Simulation summary

transition-state theory on r2SCAN+rVV10 run on 4H-polytype SiC, (000-1) surface with bilayer steps, remaining dangling bonds terminated by H, reaction BH2* → BH* + H* (decomposition of an adsorbed fragment; the group's H moves to a surface Si atom that is two bonds from its site) at two neighbouring atoms of a step's edge (Si-BH2 and bare Si), 2.62 nm² cell (remark: this method missed its lab check on barriers; a higher saddle may lie on the way) finished: log10 of the rate constant of crossing the barrier in s⁻¹ (1100 °C) = 10.3, log10 of the rate constant of crossing the barrier in s⁻¹ (1350 °C) = 10.7, log10 of the rate constant of crossing the barrier in s⁻¹ (1600 °C) = 10.9
r2SCAN with a full core hole run on amorphous oxide of Ga and Zn in the atomic ratio 1:1, O atom (neighbours Ga at 1.82 Å (which has 4 O), Ga at 1.90 Å (3 O), Zn at 1.96 Å (4 O); 3.5 Å from the defect) at an O vacancy (charge 0; the missing O was bonded to 3 Ga; nearest metals Ga at 1.5 Å, Ga at 1.9 Å, Ga at 2.1 Å, Zn at 3.2 Å and Zn at 3.6 Å), 1 eV broadening, energy scale calibrated to ZnO's measured peak (remark: such values missed their lab check; a learned potential made the glass; includes a lasting rearrangement of the glass) finished: onset of the O K-edge absorption (where the cross-section reaches 0.25 Mb) = 532.32 eV, centroid of the O K-edge absorption (over 528 to 548 eV) = 538.67 eV, peak energy of the O K-edge absorption (the only peak) = 537.3 eV
PBEsol on r2SCAN geometries run on IrSi (Pnma), vacancy-mediated zirconium diffusion, on Ir's site, paired with a vacancy of Ir, axes b < a < c, rich limits set by the pure elements or spontaneous vacancies, ignoring other compounds (remark: the same calculation in r2SCAN missed its lab check; may not be converged with the cell's size; diffusion in real samples may be far faster) finished: activation energy of diffusion with equilibrium vacancies (Ir-rich) = 4.05 eV, activation energy of diffusion with equilibrium vacancies (Si-rich) = 2.59 eV
r2SCAN meta-GGA run on α-Al2O3 (R-3c), La on Al's site next to Si on Al's site, charge +1 (remark: such values missed their lab check) finished: initial-state O 1s binding-energy shift from the perfect crystal (mean over 3 atoms 1.5 Å from the defect's centre) = 0.51 eV, initial-state O 1s binding-energy shift from the perfect crystal (mean over 3 atoms 2.8 Å from the defect's centre) = -0.04 eV, initial-state O 1s binding-energy shift from the perfect crystal (mean over 3 atoms 2.9 Å from the defect's centre) = 0.73 eV, initial-state O 1s binding-energy shift from the perfect crystal (mean over 2 atoms 3.5 Å from the defect's centre) = 0.52 eV, initial-state O 1s binding-energy shift from the perfect crystal (mean over 3 atoms 4.2 Å from the defect's centre) = 0.60 eV
HSE06 hybrid DFT run on O vacancy with added 2 F near the interface of La-doped HfO2/SiO2 on Si(001), 0.2 Å into the amorphous HfO2 from interface 2, the first interface of SiO2 with HfO2 (remark: one site in one model; includes a wider rearrangement of the stack; a lower structure may be missing; not checked against measurements) finished: binding energy (positive if bound) relative to 2 free F atoms (Fermi level at the VBM of Si) = 8.54 eV, binding energy (positive if bound) relative to 2 free F atoms (Fermi level at mid-gap of Si) = 9.67 eV, binding energy (positive if bound) relative to 2 free F atoms (Fermi level at the CBM of Si) = 10.79 eV
rev-vdW-DF2//r2SCAN+rVV10 run on initially bare β-Si3N4(10-10), after adsorbing 4.5 H per nm², reaction H(g) → H(surface), 1.32 nm² cell (remark: not checked against measurements; a rebuilt layer, which a real surface needn't reach) finished: mean reaction energy (from zero up to this coverage) = -4.01 eV
optB88-vdW//rev-vdW-DF2 run on atomic Si adsorbed on Ru/Si-terminated CsCl-type RuSi(110) precovered with 6.2 P per nm², 0.97 nm² cell (remark: the same calculation in rev-vdW-DF2 missed its lab check on clean surfaces) finished: formation energy (against SiH4(g) and H2(g)) = 0.36 eV, change in adsorption energy from the clean surface (positive if weaker) = 0.31 eV
ωB97M-V//ωB97X-D3(BJ) run on pre-reactive complex for the protonolysis reaction Hf(OH)3I + H2O → Hf(OH)4 + HI in the gas phase, singlet (remark: not checked against measurements) finished: enthalpy at 298 K relative to the separated reactants = -59.4 kJ/mol
r2SCAN ΔSCF on HSE06 geometries run on Al0.25Ga0.75N with Si3N4 films on its polar faces, N atom (bonded to 4 Si at 1.75 to 1.99 Å; 2.8 Å from the defect's centre; 4.2 Å into the amorphous Si3N4 from the interface at the N face (000-1) of Al0.25Ga0.75N) at interstitial H (charge +1; 4.7 Å into the amorphous Si3N4 from the interface at the N face (000-1) of Al0.25Ga0.75N) in a stack (remark: atoms' shifts narrowly missed their lab check; one small model of the interface; includes this model's interface dipole) finished: core-level N 1s binding-energy shift (relative to the mean line inside the Al0.25Ga0.75N without the defect) = 1.95 eV
RPBE run on O diffusion along the coincidence interface of Mo(110) with Si-terminated 3C-SiC(111), matched at 6:5 surface cells, rotated by 19.5°, SiC strained by 2.3% and 0.2% (remark: the same calculation in r2SCAN missed its lab check; an idealized interface) finished: segregation energy from its most stable site in bulk Mo (negative if bound) = -2.12 eV
HSE06-D3(BJ)//r2SCAN+rVV10 run on InF3 (01-12) surface, ligand transfer F* + BCl3 → Cl* + BFCl2, which hands Cl to a top In atom (originally bonded to 6 F), 1.17 nm² cell (remark: r2SCAN+rVV10 missed its lab check on barriers; a lower path may exist; a more strongly bound state lies off this path; the saddle may be that of another motion) finished: overall barrier (largest rise from any state to a later one, desorption included) = 0.28 eV
ωB97X-D3(BJ) run on gaseous SbCl2(NEtMe)⁻, doublet, anion of: dichloro(ethylmethylamido)antimony finished: Hirshfeld charge on the Sb atom = 0.22 e, Hirshfeld charge on each Cl atom = -0.47 e, Hirshfeld charge on the ethylmethylamido ligand = -0.30 e, Hirshfeld spin population on the Sb atom = 0.78, Hirshfeld spin population on each Cl atom = 0.04, Hirshfeld spin population on the ethylmethylamido ligand = 0.14
r2SCAN meta-GGA run on InGaZnO4 (amorphous, quench rate = 3 K/ps), O atom (bonded to 1 In, 1 Ga and 2 Zn; 3.66 Å from the defect) at interstitial H (charge +1; as a hydroxyl; nearest metals In at 2.6 Å, In at 2.6 Å, In at 2.6 Å, Zn at 2.7 Å and Zn at 3.0 Å) (remark: not checked against measurements; a learned potential made the glass; without the cell's charged background, about 0.2 eV higher per unit of positive charge; with the core hole its sign may differ) finished: initial-state O 1s binding-energy shift (relative to its element's mean in the defect-free film) = -0.06 eV, initial-state O 1s binding-energy shift (relative to the same atom without the defect) = 0.06 eV
RPBE//rev-vdW-DF2 run on adsorbed Al(CH3CH(CH2)CH3)3Cl on the Al–Ru-terminated (110) surface of RuAl (remark: the same calculation in rev-vdW-DF2 missed its lab check) finished: formation energy (against Al(s), CH4(g), HCl(g) and H2(g)) = 9.09 eV
LAK on r2SCAN+rVV10 geometries run on 2H-MoTe2 (P63/mmc) with F on 2.08% of the Te sites (5.4×10²⁰ cm⁻³), bulk layered crystal, periodic array of neutral dopants, at the undoped r2SCAN+rVV10 lattice, site symmetry m, no spin-orbit coupling (remark: not checked against measurements; another form is close in energy, and other methods may prefer it) finished: energy of the conduction valley at K relative to the band edge (undoped host) = 0.172 eV, change on doping in the energy of the conduction valley at K relative to the band edge = -0.041 eV, depth of the valence valley at K below the valence band edge (undoped host) = 0.025 eV, change on doping in the depth of the valence valley at K below the valence band edge = 0.016 eV
r2SCAN+rVV10 run on OH-terminated α-cristobalite SiO2(101) with 4.9 single Si-OH groups per nm², band of the O-H stretch of weakly hydrogen-bonded OH bonded to Si (the higher in wavenumber of 2 such; one mode per cell) at the reacting site after the step O-SiMe3* + MoO2Cl2 → O-MoO2Cl* + SiMe3Cl (earlier: SiMe3(NMe2) binds at O-H and loses NMe2 as HNMe2), 1.6 nm² cell (remark: such values missed their lab check in r2SCAN+rVV10; the product may have lower forms; rough for a hydrogen-bonded group) finished: anharmonic wavenumber (Morse estimate) = 3583 cm-1
r2SCAN meta-GGA run on amorphous oxide of In and Zn in the atomic ratio 1:2, O atom (bonded to 1 In and 3 Zn; 3.40 Å from the defect) at interstitial H (charge +1; as a hydroxyl; nearest metals Zn at 2.4 Å, Zn at 2.4 Å, Zn at 2.5 Å, Zn at 2.6 Å and In at 2.8 Å) (remark: not checked against measurements; a learned potential made the glass; without the cell's charged background, about 0.2 eV higher per unit of positive charge; with the core hole its sign may differ) finished: initial-state O 1s binding-energy shift (relative to its element's mean in the defect-free film) = 0.48 eV, initial-state O 1s binding-energy shift (relative to the same atom without the defect) = 0.27 eV
r2SCAN+rVV10 run on hydroxylated hexagonal La2O3(0001), with 10.0 OH per nm², band of the symmetric La-O stretch of OH bonded to Hf and two La (mixed with the skeletal bend at Hf bonded to three Cl and three O; one mode per cell) at the reacting site after the step O-H* + HfCl4 → O-HfCl3* + HCl, 1.2 nm² cell (remark: such values missed their lab check in r2SCAN+rVV10; one of several forms of this termination; the product may have lower forms; less sure, as it couples to atoms that were held) finished: harmonic wavenumber = 308 cm-1, harmonic wavenumber with D in place of H = 299 cm-1
TASK on r2SCAN+rVV10 geometries run on polar o-phase (Pca21) Hf0.5Zr0.5O2 (111) layer between two grounded Rh (111) contacts, 6 cation planes thick, ordered alloy, fcc Rh strained to fit the film, abrupt single-domain model, polarization counted from cubic fluorite, with 1/2 O added and 1/2 H added for each outermost cation at its top interface, at the bottom electrode (remark: the same calculation in r2SCAN+rVV10 missed its lab check; includes any change in the interface's bonding) finished: change in the electron barrier on polarization switching (pointing away from the electrode minus toward it) = -0.06 eV
LAK with a full core hole on r2SCAN geometries run on amorphous oxide of In and Ga in the atomic ratio 1:2, O atom (neighbours Ga at 1.80 Å (which has 4 O), Ga at 1.83 Å (4 O), In at 2.22 Å (4 O); 3.0 Å from the defect) at an O vacancy (charge 0; the missing O was bonded to 1 In and 3 Ga; nearest metals In at 1.8 Å, Ga at 1.9 Å, Ga at 2.3 Å, Ga at 2.3 Å and Ga at 3.2 Å), 1 eV broadening, energy scale calibrated to ZnO's measured peak (remark: not checked against measurements; a learned potential made the glass) finished: peak cross-section of the O K-edge absorption (1st of 4 peaks) = 0.83 Mb, peak cross-section of the O K-edge absorption (2nd of 4 peaks) = 0.98 Mb, peak cross-section of the O K-edge absorption (3rd of 4 peaks) = 0.51 Mb, peak cross-section of the O K-edge absorption (4th of 4 peaks) = 0.42 Mb
r2SCAN meta-GGA run on amorphous In2O3, O atom (bonded to 3 In; 2.64 Å from the defect) at interstitial H (charge -1; as H on metal; nearest metals In at 1.7 Å, In at 2.2 Å, In at 2.6 Å, In at 2.8 Å and In at 2.9 Å) (remark: such values missed their lab check; a learned potential made the glass; usually not the lowest form at this charge) finished: quadrupole coupling C_Q of ¹⁷O = 3.39 MHz, field-gradient asymmetry η = 0.49
ωB97M-V//r2SCAN+rVV10 run on GaN(0001), with OH on three in four of the top Ga atoms and H2O on the rest, reaction O-H* + WF6 → O-WF5* + HF (first ligand exchange), 1.05 nm² cell (remark: r2SCAN+rVV10 missed its lab check on barriers; a higher saddle may lie on the way; other bonds change too; the polar slab has an unscreened field) finished: activation barrier (from the adsorbed state) = 1.05 eV, transition-state energy (relative to the separated reactants) = -0.51 eV, reverse barrier (from an intermediate) = 1.09 eV, overall barrier (largest rise from any state to a later one, desorption included) = 1.05 eV
BEEF-vdW on rev-vdW-DF2 geometries run on bare monoclinic HfO2(001), ordered monolayer of the phosphonic acid C6H6F9O3P (R-PO(OH)2 → RPO3H* + H*, R = 1H,1H,2H,2H-perfluorohexyl, H* on a surface anion), 3.79 molecules per nm², 1 per cell (remark: this kind of calculation missed its lab check; such changes were mostly too negative; the surface may rebuild to a lower form) finished: change in work function on coating (the step in the vacuum level, with no band bending) = 0.20 eV
rev-vdW-DF2 run on dissociation of adsorbed HCOOH into adsorbed COOH and H on (CH3)3CN-precovered Mo(110) (1.7 (CH3)3CN per nm²), 1.75 nm² cell (remark: this method missed its lab check on clean surfaces' barriers; the clean surface's cell may differ in width) finished: energy of the transition state less that on the clean surface, both relative to the gas = -0.11 eV